Simulation summary

With r2SCAN+SOC, we obtain for Zn<sub>Al</sub> in Zr<sub>2</sub>InAl [#123] (on 1 of 8 sublattice sites) an electronic density of states near the Fermi level (within about 0.4 eV) of 0.634 states/eV per atom. With PBEsol, we obtain for Au<sub>Cu</sub><sup>×</sup> (next to 2 Au, 6 Cu and 4 Ga) in AuCu<sub>5</sub>Ga<sub>2</sub> [#139] (cell size N<sub>atoms</sub> = 32) an electronic density of states near the Fermi level (within about 0.4 eV) of 0.300 states/eV per atom. Calculations on Ga<sub>Ge</sub> in Cr<sub>3</sub>Ge [#223] (25% Ga-doped) with BEEF-vdW yield an electronic density of states near the Fermi level (within about 0.4 eV) of 0.786 states/eV per atom. Calculations on Cu<sub>Ti</sub> in Ti<sub>2</sub>C [#141] (on 1 of 16 sublattice sites) with PBEsol yield an electronic density of states near the Fermi level (within about 0.4 eV) of 0.655 states/eV per atom. Calculations on Rh<sub>3</sub>GeBi<sub>2</sub> [#36] with optB88-vdW yield an electronic density of states near the Fermi level (within about 0.4 eV) of 0.527 states/eV per atom. Calculations on Zr<sub>Nb</sub> in HfTaNb [#156] (on 1 of 9 sublattice sites) with PBEsol yield an electronic density of states near the Fermi level (within about 0.4 eV) of 1.261 states/eV per atom. With LDA, we obtain for As substituting for N (site 1 of 6) in Ta3Nb4CN6 [P3m1] (16.7% As) an electronic density of states near the Fermi level (within about 0.4 eV) of 0.297 states/eV per atom. With PBEsol, we obtain for WNiP [#157] an electronic density of states near the Fermi level (within about 0.4 eV) of 0.585 states/eV per atom. Calculations on TaV<sub>3</sub>Co<sub>2</sub> [#42] with PBEsol yield an electronic density of states near the Fermi level (within about 0.4 eV) of 1.129 states/eV per atom, a highest zone-center phonon frequency of the computed cell of 373.8 cm-1 and a ΔE<sub>mix</sub> vs. I4/mcm Ta<sub>2</sub>Co and I4/mcm V<sub>2</sub>Co of 28.14 meV atom⁻¹. With LDA, we obtain for Ba<sub>2</sub>RhAuN [#123] an electronic density of states near the Fermi level (within about 0.4 eV) of 0.379 states/eV per atom. With optB88-vdW, we obtain for F<sub>O</sub> (next to 3 Ir) in TiIr<sub>3</sub>O<sub>8</sub> [#148] (on 1 of 16 sublattice sites) an electronic density of states near the Fermi level (within about 0.4 eV) of 0.478 states/eV per atom. With r2SCAN+rVV10, we obtain for Mg<sub>Ag</sub> (site 3 of 4) in Pt<sub>3</sub>Ag<sub>2</sub> [#1] (on 1 of 12 sublattice sites) an electronic density of states near the Fermi level (within about 0.4 eV) of 0.731 states/eV per atom.